First-principles data

## the aqueous reaction Si(CH3)2(OSiH3)2 + H3PO4 → Si(CH3)2(OSiH3)(OP(O)(OH)2) + SiH3(OH), undissociated molecules at 1 mol/L in pure water, no explicit solvent
ωB97M-V/C-PCM//B3LYP-D4 results
remark: checked against only a few measurements
change in Gibbs energy on reaction at 25 °C: 9.3 kJ/mol

## gas-phase reaction InMeF2 → InMeF + F
ωB97M(2)//PBE0-D3(BJ) results
remark: not checked against measurements
enthalpy of bond dissociation at 298 K: 466.1 kJ/mol

## reaction 3 Ir(CH2CHCH2)3(g) + SiH2Cl2(g) → Ir3Si(s) + 9/2 CH3CHCH2(g) + 9/2 CH2CCH2(g) + 2 HCl(g)
RPBE//rev-vdW-DF2 results
remark: this method missed its lab check, putting depositions too far uphill
reaction energy without zero-point or thermal corrections: 0.16 eV
reaction free energy at 200 °C with each gas at 1 bar: -6.27 eV
reaction free energy at 300 °C with each gas at 1 bar: -7.50 eV
reaction free energy at 400 °C with each gas at 1 bar: -8.72 eV

## clean (100)-oriented TiN surface, surface Ti atom (bonded to 5 N, and to O of the adsorbate; 0.1 Å below the adsorbate-free surface's top heavy atom; one of 2 alike) beside reacted CF3COOH (split into C2F3O2 (on Ti) and H (on N)), adsorption density 0.86 nm⁻²
r²SCAN ΔSCF on r²SCAN+rVV10 geometries results
remark: its lab check passed, but had no case like this; its calibration, in a metal, may not carry over; other products may be lower
Fermi-referenced Ti 2p3/2 XPS binding energy calibrated to a single measured peak: 454.95 eV

## amorphous InGaZnO4 of low density (5.24 g/cm³), O atom (bonded to 1 In, 1 Ga and 1 Zn at 1.79 to 2.06 Å), defect-free, quenched sample 5
r²SCAN with semicore states results
remark: such values missed their lab check; a learned potential made the glass; the sign means little, as η is near 1
NQCC C_Q for ¹⁷O: -4.00 MHz

## diamond (C), carbon–carbon defect pair (C_i–C_i), charge -1, spin 1/2, about C1 symmetry, nucleus: C with 3 C at 1.49 to 1.54 Å, with the most spin
PBEsol on HSE06 geometries results
A_iso(¹³C): 188 MHz
dipolar ¹³C hyperfine coupling constant T (A∥ = a_iso + 2T): 29.2 MHz
atomic spin population (Voronoi partitioning): 0.274 electrons

## loss of one F ligand from Al(N(CH3)2)F2* to form Al(N(CH3)2)F* and F* on Al3Ti(110) with Al termination
RPBE//rev-vdW-DF2 results
Ea from the adsorbed reactant: 0.58 eV
transition-state energy relative to the gas-phase reactant: -0.95 eV

## otherwise clean Si(001)-(2×1) with a Ge top layer, reaction SiHCl* → Si* + HCl(g) (elimination from an adsorbed fragment; the group's Cl leaves with one of its own H atoms) bridging neighbouring atoms of two dimers in one row (Ge and Ge), 2.36 nm² slab cell
rev-vdW-DF2//r²SCAN+rVV10 results
remark: not checked against measurements; the initial surface has a lower form
reaction energy including product desorption: 1.55 eV

## hydrogen-free silicon oxycarbide glass with 9 atomic percent carbon (simulated as Si42C10O64), one H2O molecule, diffusion bottleneck of a single cell, in an Si14C2O12 ring, centered 2.95 Å from the closest atom of the guest-free glass, closest contact d(H–O) = 2.17 Å
r²SCAN on r²SCAN+rVV10 geometries results
remark: not checked against measurements; the glass is a bond-switching model; for the intact gas, which may also react with the glass
permeation barrier (highest point on the lowest-barrier path through the glass, relative to the free gas): -0.15 eV
diffusion barrier (highest point on the lowest-barrier path through the glass, relative to the lowest-energy site): 0.29 eV

## amorphous SiO2 surface bearing 4.1 OH groups per nm², reaction O-H* + AlMe2(OiPr) → O-AlMe(OiPr)* + CH4 (first ligand exchange), 1.45 nm² slab cell
r²SCAN+rVV10 results
remark: one patch of a glass that a learned potential made; the reference surface relaxed to a lower form
d(Al-O) of the new bond, product: 1.73 Å

## gaseous [AlH2(NEtMe)]2
PBE0-D3(BJ) results
magnitude of the dipole moment: 0.62 D
HOMO eigenvalue: -7.42 eV
calculated HOMO–LUMO gap: 7.22 eV
zero-point energy (ZPE): 664.2 kJ/mol
S° at T = 298 K: 490 J/(mol K)
strongest infrared absorption peak, harmonic wavenumber: 737 1/cm

## polar o-ZrO2 with 6.25% of the cations replaced by Ti, film orientation (111), +2% biaxial strain, Zr30Ti2O64 simulation cell, one quasi-random structure
r²SCAN+rVV10 results
density: 5.815 g cm⁻³
effective polar optical phonon frequency: 276 1/cm

## Sc-doped polar orthorhombic ZrO2 (Pca2₁) with Sc on 6.25% of cation sites and charge-compensating vacancies on 1.56% of O sites, film orientation (001), +3% biaxial strain, Zr30Sc2O63 simulation cell, one quasi-random structure
DFT (LDA) results
remark: not checked against measurements
direction-averaged clamped-strain static permittivity: 27.8
εzz^S (static, z along the film normal): 28.5
mean optical dielectric constant: 5.44
static dielectric tensor component ε11 at fixed strain, with 1 along the long axis a: 23.1
ε22^S (static): 31.7
static dielectric constant along the polar c axis at fixed strain: 28.5

## an isolated pair of neutral O and Xe atoms, lowest electronic state found, head-on collision, by centre-of-mass energy
scalar-relativistic MP2 results
remark: not checked against measurements
closest-approach distance at 1 eV: 1.666 Å
closest-approach distance at 3 eV: 1.540 Å
closest-approach distance at 10 eV: 1.359 Å
closest-approach distance at 30 eV: 1.169 Å
closest-approach distance at 100 eV: 0.937 Å
closest-approach distance at 300 eV: 0.702 Å

## bare Rh(111) surface, C atom (in CH3Cl2Si; bonded to 3 H and Si) of reacted SiMeCl3 (split into CH3Cl2Si (on Rh) and Cl (on Rh)), adsorption density 1.01 nm⁻²
r²SCAN+rVV10 results
remark: other products may be lower
C–H bond length: 1.09 Å
C–Si bond length: 1.86 Å
height h above the top non-H atom of the adsorbate-free slab: 3.7 Å

## hydroxylated α-Al2O3(0001), with 15.3 bridging OH per nm², band of the rock of CH3 bonded to C (the lower in wavenumber of 2 such; 2 modes per cell) at the reacting site after the step O-H* + Hf(MeCp)2Me(OMe) → O-Hf(MeCp)2(OMe)* + CH4, 1.4 nm² cell
DFT-PBEsol results
remark: not checked against measurements; the product may have lower forms; rough, from few k-points
in-plane infrared intensity Ix + Iy per cell: 1.7 km/mol